Simulation summary

* Li$_2$Ti$_2$O$_5$ [C2/m]: r2SCAN meta-GGA formation energy -2.95 eV/atom
* RbNaCaCl$_4$ [Imma]: HSE06 hybrid DFT computed band gap 6.09 eV
* BaLaBiNiO$_6$ [P1]: r2SCAN+U splitting between the top valence band and the next same-spin band 0.20 eV
* Ca$_2$Ga$_5$Sn [Cmcm]: r2SCAN meta-GGA product of resistivity and electron mean free path along the least favourable axis 32.5 ×10⁻¹⁶ Ω m²
* Mg$_8$Pd$_2$Au [C2/m]: r2SCAN meta-GGA palladium 4d density of states at the Fermi energy per eV per palladium atom 0.099, gold 5d density of states at the Fermi energy per eV per gold atom 0.045
* BaSrAg2S2F2 [P4mm]: r2SCAN shifted to the HSE06 gap static index of refraction (electronic only) 2.20, high-frequency dielectric constant ε$_∞$ 4.82, real part of the complex refractive index at 589 nm 2.33, optical birefringence (λ → ∞) 0.022, birefringence value (Δn) at λ = 589 nm 0.058, photon energy at which the direct absorption coefficient reaches 1 μm⁻¹ 2.42 eV
* HfCo$_4$Ir [F-43m]: r2SCAN meta-GGA average volume per atom 12.7 Å³/atom
* SrYCuTe₃ [P2₁/m, No. 11]: r2SCAN+rVV10 hydrostatic pressure coefficient of the energy gap -28.6 meV/GPa, computed slope of E$_g$ versus the natural logarithm of volume 1.17 eV, computed direct band gap deformation potential ∂E$_g$,dir/∂ln V 1.17 eV, B 40.9 GPa
* V$_4$W$_2$Al$_3$C$_3$ [C2/c]: r2SCAN meta-GGA colour parameter L* 70, CIE a* 6, CIELAB yellow-blue coordinate b* -7, CIE 1976 a,b chroma 10
* BaRu2Xe5F22 [Fmmm]: r2SCAN meta-GGA n-type DOS effective mass 13 mₑ, effective density of states in the conduction band at 300 K 1.2e+21 cm^-3, energy separation to the next conduction band of the same spin 0.00 eV, energy of the opposite-spin conduction band minimum above the CBM 1.12 eV, hole effective mass 11 mₑ, DOS effective mass m*$_{DOS}$ (holes) 6.6 mₑ
* PuOCl$_2$ [Immm]: r2SCAN+rVV10 plutonium 6d occupation number per atom 1.4, band center ε_6d − E$_{VBM}$ of occupied Pu states -3.79 eV, plutonium 5f occupation number per atom 4.9, band center ε_5f − E$_{VBM}$ of occupied Pu states -1.37 eV, oxygen 2p occupation number per atom 4.5, band center ε_2p − E$_{VBM}$ of occupied O states -3.39 eV
* Ca$_2$CrO$_3$(PO$_4$) [Cm]: r2SCAN+U G 32.8 GPa, Young's modulus (Y) 87.2 GPa, Poisson ratio 0.33, density 3.01 g cm⁻³, B 84.6 GPa, universal anisotropic index 2.1
* NaPaBr$_6$ [C2/m]: r2SCAN+rVV10 N$_v$ at 300 K 4.7e+20 cm^-3, energy separation ΔE to the next valence band 0.00 eV
* Ca$_2$LaTi$_2$O$_7$ [I4/mmm]: r2SCAN+U computed band gap 0.00 eV
* Sr$_2$RuRh$_3$Si$_4$ [P-4m2]: r2SCAN meta-GGA unscreened Drude plasma energy 3.73 eV, lowest bare plasma energy over all polarisations 3.40 eV, ħω of the lowest plasmon 14.48 eV, solar energy absorption of an opaque layer 49 %, luminous transmittance of a 10 nm thick film 34 %, width of the hyperbolic region 0.00 eV
* Rh4PtIn5 [P4/mmm]: r2SCAN meta-GGA formation energy -0.51 eV/atom